DFT results

crystal	system	theory	remark	result
hydroxylated α-Al2O3(0001), with 15.3 bridging OH per nm²	ordered monolayer of the aminosilane C10H16F9NSi (O-H* + R-SiMe2(NMe2) → O-SiMe2R* + HNMe2, R = 1H,1H,2H,2H-perfluorohexyl), 3.41 molecules per nm², 2 per cell	rev-vdW-DF2	not checked against measurements	average reaction energy per adsorbate (uncoated surface and gas as reference, negative = favourable) 0.58 eV; areal reaction energy ΔE/A (uncoated surface and gas as reference, ΔE < 0 favorable) 2.0 eV/nm²
bare Ti(0001)	ordered monolayer of the carboxylic acid C5H10O2 (R-COOH → RCOO* + ½ H2, R = butyl), 5.39 molecules per nm², 2 per cell	BEEF-vdW on rev-vdW-DF2 geometries	not checked against measurements; r2SCAN+rVV10's magnetism here may be an artefact; a carboxylate has bent over, and binds through its carbon too; without spin, though the layer may be magnetic	average reaction energy per adsorbate (uncoated surface and gas as reference, negative = favourable) -4.04 eV
H-passivated Ge(100)-2×1 surface with H–Ge–Ge–H dimers	ordered monolayer of the alkene C13H27N (Ge-H* + R-CH=CH2 → Ge-CH2CH2R*, R = 11-aminoundecyl), 3.13 molecules per nm², 1 per cell	optB88-vdW on rev-vdW-DF2 geometries	not checked against measurements	average reaction energy per adsorbate (uncoated surface and gas as reference, negative = favourable) -2.79 eV
diamond(111), with one H on each top C atom	ordered monolayer of the alkene C14H28 (C-H* + R-CH=CH2 → C-CH2CH2R*, R = dodecyl), 4.56 molecules per nm², 1 per cell	rev-vdW-DF2	not checked against measurements	average reaction energy per adsorbate (uncoated surface and gas as reference, negative = favourable) -1.32 eV; areal reaction energy ΔE/A (uncoated surface and gas as reference, ΔE < 0 favorable) -6.0 eV/nm²
clean monoclinic ZrO2(-111)	ordered monolayer of the alcohol C4H10O (R-OH → RO* + H*, R = butyl, H* on a surface anion), 4.51 molecules per nm², 2 per cell	optB88-vdW on rev-vdW-DF2 geometries	not checked against measurements; protons moved, so the layer isn't quite the equation's product	average reaction energy per adsorbate (uncoated surface and gas as reference, negative = favourable) -1.70 eV
bare rutile TiO2(110)	ordered monolayer of the thiol C6HF5S (R-SH → RS* + H*, R = pentafluorophenyl, H* on a surface anion), 3.49 molecules per nm², 2 per cell	optB88-vdW on rev-vdW-DF2 geometries	not checked against measurements; sensitive to the slab's thickness; not every molecule is bonded to the surface; protons moved, so the layer isn't quite the equation's product	average reaction energy per adsorbate (uncoated surface and gas as reference, negative = favourable) -1.25 eV
bare Pt(111)	ordered monolayer of the thiol C7H8S (R-SH → RS* + ½ H2, R = benzyl), 5 molecules per nm², 2 per cell	rev-vdW-DF2	not checked against measurements	average reaction energy per adsorbate (uncoated surface and gas as reference, negative = favourable) -1.83 eV; areal reaction energy ΔE/A (uncoated surface and gas as reference, ΔE < 0 favorable) -9.2 eV/nm²; φ (uncoated substrate) 5.96 eV
uncovered (10-10) surface of hexagonal wurtzite-type ZnO	ordered monolayer of the phosphonic acid C11H23O3P (R-PO(OH)2 → RPO3H* + H*, R = undec-10-enyl, H* on a surface anion), 2.98 molecules per nm², 1 per cell	r²SCAN+rVV10 on rev-vdW-DF2 geometries	not checked against measurements	average reaction energy per adsorbate (uncoated surface and gas as reference, negative = favourable) -4.24 eV
bare (100)-oriented TiN surface	ordered monolayer of the carboxylic acid C7H5F9O2 (R-COOH → RCOO* + ½ H2, R = 1H,1H,2H,2H-perfluorohexyl), 2.8 molecules per nm², 1 per cell	BEEF-vdW on rev-vdW-DF2 geometries	not checked against measurements	average reaction energy per adsorbate (uncoated surface and gas as reference, negative = favourable) -2.47 eV; φ (uncoated substrate) 3.15 eV
bare tetragonal SrTiO3(001), TiO2-ended	ordered monolayer of the carboxylic acid C11H5F17O2 (R-COOH → RCOO* + H*, R = 1H,1H,2H,2H-perfluorodecyl, H* on a surface anion), 2.2 molecules per nm², 2 per cell	BEEF-vdW on rev-vdW-DF2 geometries	not checked against measurements	average reaction energy per adsorbate (uncoated surface and gas as reference, negative = favourable) -2.48 eV
pristine (111) facet of Al	ordered monolayer of the phosphonic acid C12H24F3O3P (R-PO(OH)2 → RPO3H* + ½ H2, R = 12,12,12-trifluorododecyl), 4.84 molecules per nm², 1 per cell	BEEF-vdW on rev-vdW-DF2 geometries	not checked against measurements; a thicker slab binds a little more weakly	average reaction energy per adsorbate (uncoated surface and gas as reference, negative = favourable) -2.76 eV
bare AlN(10-10)	ordered monolayer of the phosphonic acid C4H11O3P (R-PO(OH)2 → RPO3H* + H*, R = butyl, H* on a surface anion), 4.32 molecules per nm², 2 per cell	r²SCAN+rVV10 on rev-vdW-DF2 geometries	not checked against measurements; protons moved, so the layer isn't quite the equation's product; the molecules pull a cation off the surface, and may etch it	average reaction energy per adsorbate (uncoated surface and gas as reference, negative = favourable) -6.29 eV
bare rutile SnO2(110)	ordered monolayer of the phosphonic acid C4H11O3P (R-PO(OH)2 → RPO3H* + H*, R = butyl, H* on a surface anion), 4.66 molecules per nm², 2 per cell	r²SCAN+rVV10 on rev-vdW-DF2 geometries	not checked against measurements; sensitive to the slab's thickness; not every molecule is bonded to the surface; protons moved, so the layer isn't quite the equation's product	average reaction energy per adsorbate (uncoated surface and gas as reference, negative = favourable) -3.15 eV
pristine (111) facet of Ir	ordered monolayer of the phosphonic acid C6H6F9O3P (R-PO(OH)2 → RPO3H* + ½ H2, R = 1H,1H,2H,2H-perfluorohexyl), 3.14 molecules per nm², 2 per cell	optB88-vdW on rev-vdW-DF2 geometries	not checked against measurements; a thicker slab probably binds a little more strongly	average reaction energy per adsorbate (uncoated surface and gas as reference, negative = favourable) -2.04 eV
bare MgO(100)	ordered monolayer of C6H6O (R-OH → RO* + H*, R = phenyl, H* on a surface anion), 3.79 molecules per nm², 2 per cell	optB88-vdW on rev-vdW-DF2 geometries	not checked against measurements; protons moved, so the layer isn't quite the equation's product	average reaction energy per adsorbate (uncoated surface and gas as reference, negative = favourable) -1.33 eV
bare RuAl(110)	ordered monolayer of the carboxylic acid C12H24O2 (R-COOH → RCOO* + ½ H2, R = undecyl), 3.19 molecules per nm², 2 per cell	BEEF-vdW on rev-vdW-DF2 geometries	not checked against measurements; r2SCAN+rVV10's magnetism here may be an artefact	average reaction energy per adsorbate (uncoated surface and gas as reference, negative = favourable) -1.69 eV; φ (uncoated substrate) 4.91 eV